First-principles data

crystal & space group & theory & remark & ΔH$_f$ [eV atom⁻¹] \\
\hline
GdCoBC & Cc & BEEF-vdW & doubtful: it includes the strain energy of another functional's geometry & -0.33 \\
La4In3 & R-3 & SevenNet-l3i5 (machine-learned potential) & - & -0.45 \\
La$_6$Al$_7$ & R$\bar{3}$m & HSE06 & doubtful: it includes the strain energy of another functional's geometry & -0.44 \\
thortveitite-type Co$_2$P$_2$O$_7$ & - & r2SCAN & - & -1.98 \\
Ag2InSbSe4 & Aem2 & PBEsol & - & -0.19 \\
Ba$_2$SnPbRh$_2$Ge$_4$ & Amm2 & WC & - & -0.58 \\
Hf$_2$TaNb$_3$W$_2$Si$_4$ & Pm & PET-OMAD-S (machine-learned potential) & - & -0.55 \\
Zr$_3$Pt$_2$PdZn$_3$ & P$\bar{6}$2m & HSE06 & doubtful: it includes the strain energy of another functional's geometry & -0.87 \\
CsLaPbF$_6$ & P321 & PBEsol & - & -3.24 \\
Ru$_{10}$SiGe & C2/m & mBEEF & doubtful: it includes the strain energy of another functional's geometry & 0.04 \\
NbRuNiAl & I-4m2 & PET-OMat-S (machine-learned potential) & - & -0.43 \\
K$_2$PbW$_2$O$_8$ & R$\bar{3}$m & r2SCAN & - & -2.23 \\
LuCu$_2$Si$_2$ & I4/mmm & r2SCAN+SOC & - & -0.58 \\
BaAu3In3 & Pmmn & optB88-vdW & - & -0.51 \\
Be$_8$Hf$_3$Zr & Fmmm & OFR2 & doubtful: it includes the strain energy of another functional's geometry & -0.20 \\
Na$_2$PtSe$_2$ & Cmc2$_1$ & LDA & - & -0.80 \\
U$_2$S$_3$OCl$_4$ & R3m & MACE-MPA-0+D3(BJ) (machine-learned potential) & - & -1.51 \\
CaMgNbN$_3$ & C2 & WC & doubtful: it includes the strain energy of another functional's geometry & -1.15 \\
Ti4In & Immm & LDA & doubtful: it includes the strain energy of another functional's geometry & -0.08 \\
Ag$_6$Cu & Immm & HSE06 & doubtful: a reported test of magnetic order or of stability may not show what is said of it & 0.04 \\
Ca$_2$LaAg$_2$Al$_7$ & R$\bar{3}$m & r2SCAN-L & doubtful: it includes the strain energy of another functional's geometry & -0.38 \\
Pb2Cd6Se4Te3S & Fmm2 & HSE06 & - & -0.57 \\
Ti$_3$Sn$_2$N$_5$ & C2/m & PET-OMat-S (machine-learned potential) & - & -0.67 \\
Ta$_3$Nb$_2$Fe & Cmmm & r2SCAN & - & 0.06 \\